Formula & Symmetry & Case & Method & Result \\
\hline
orthorhombic ScAuSi & Pnma & - & r2SCAN meta-GGA & V$_{zz}$ at the Au nucleus -13.3 ×10²¹ V/m²; EFG asymmetry parameter η at the Au site 0.54 \\
triclinic Ag$_{2}$HgAuI$_{6}$ & P1 & 197Au Mössbauer spectrum & r2SCAN+rVV10 & Au Mössbauer ΔE$_{Q}$ -1.56 mm/s; V$_{zz}$ at the Au nucleus -13.8 ×10²¹ V/m²; EFG asymmetry parameter η at the Au site 0.66 \\
tetragonal Ti$_{6}$FeNi & I4/mmm & - & r2SCAN + spin-orbit coupling & orbital magnetic moment of iron with spins along c 0.019 μB; m$_{orb}$(Fe) for M ∥ a 0.016 μB \\
tetragonal La$_{2}$Cu$_{3}$AuGa$_{4}$ & P$\bar{4}$m2 & - & r2SCAN meta-GGA & V$_{zz}$ at the Au nucleus -5.59 ×10²¹ V/m²; EFG asymmetry parameter η at the Au site 0.00 \\
monoclinic Ba$_{2}$Fe$_{2}$Si$_{2}$C & C2/m & - & r2SCAN meta-GGA & antiferromagnetic ordering temperature 156 K; mean-field critical temperature 408 K; Curie–Weiss temperature -296 K \\
orthorhombic Ca$_{4}$IrSn$_{8}$ & Pmm2 & - & r2SCAN meta-GGA & V$_{zz}$ at the Ir nucleus -7.56 ×10²¹ V/m²; EFG asymmetry parameter η at the Ir site 0.17; absolute value of eQV_zz/h at the iridium nucleus 149 MHz; highest NQR transition frequency for Ir 75.0 MHz \\
Ba2SrSnN & P4/mmm & - & r2SCAN + spin-orbit coupling & orbital magnetic moment of tin with spins along c 0.017 μB; orbital magnetic moment of nitrogen with spins along c -0.016 μB; m$_{orb}$(Ba) for M ∥ a -0.003 μB; m$_{orb}$(Sn) for M ∥ a 0.048 μB \\
La4SnSi3 & Cm & - & r2SCAN meta-GGA & maximum ρλ over the transport axes 36.3 ×10⁻¹⁶ Ω m² \\
monoclinic VMo$_{2}$S$_{4}$ & C2/m & - & r2SCAN meta-GGA & mean combined spin moment of each Mo atom and the polarization it induces 0.41 μB \\
tetragonal GdScGe & I4/mmm & - & DFT (PBEsol) & current polarization (j$_{maj}$ − j$_{min}$)/(j$_{maj}$ + j$_{min}$) -4 % \\
tetragonal CaPtAuIn$_{2}$ & P4/nmm & - & r2SCAN meta-GGA & V$_{zz}$ at the Pt nucleus -5.81 ×10²¹ V/m²; EFG asymmetry parameter η at the Pt site 0.00 \\
T-YNbO$_{4}$ & - & point defect Cl$_{\mathrm{O}}$, in the growth that favours it most & r2SCAN with HSE06 band edges & energy of formation for net charge +1 with the electron chemical potential at the VBM -1.72 eV \\